[DFT-HSE06] zinc-blende AlAs [F-43m], Sn interstitial migration, path: the lowest for long-range travel, charge +2 (remark: a rival form or path lies close; not checked against measurements): migration volume ΔVm = ∂Em/∂P = -0.1 Å^3, minimum ∂Em/∂ε_biax over orientations, (001) plane, tensile strain positive = -22 meV/%, biaxial strain sensitivity of the activation energy for migration, (001) plane, tension positive, signed maximum over orientations = 46 meV/%, min. dE_m/dε over orientations (uniaxial stress ∥ [110], tensile ε > 0) = -68 meV/%, maximum strain derivative of the migration barrier over orientations, uniaxial stress along [110] (tensile strain positive) = 47 meV/%
[DD-r²SCAN] anatase TiO2, N on the O site (N_{O}), net spin 0 μB at charge +7 and 1 μB at charge +6 (remark: it has rearranged away from the named sites; the same atoms are lower as another defect; one charge is never the lowest (negative U); an unsure charge correction; one vibration describes it poorly; such values missed their lab check): HR factor, q = +7, starting at the q = +6 geometry = 64, effective mode energy in charge state +7, one-dimensional +7/+6 configuration coordinate = 27 meV, HR factor, q = +6, starting at the q = +7 geometry = 43, effective mode energy in charge state +6, one-dimensional +7/+6 configuration coordinate = 37 meV
[r²SCAN ΔSCF on r²SCAN+rVV10 geometries] clean m-HfO2(-111), C atom (bonded to 3 H and C; one of 2 alike) of intact adsorbed Ru(EtCp)2, coverage 0.76 per nm² (remark: not checked against measurements): core-level C 1s binding-energy shift (relative to C bonded to 3 H and C in gaseous Ru(EtCp)2) = 0.05 eV
[r²SCAN+rVV10] zinc blende Al0.75Sc0.25N with Ca on 2.08% of the cation sites and Si on 2.08% of the cation sites, stress-free, one quasi-random Al34Sc12SiCaN48 cell: effective coordination of Al atoms = 4.0, mean bond length of aluminum atoms = 1.908 Å, effective coordination of Sc atoms = 4.0, mean bond length of scandium atoms = 2.064 Å, effective coordination of Ca atoms = 4.0, mean bond length of calcium atoms = 2.225 Å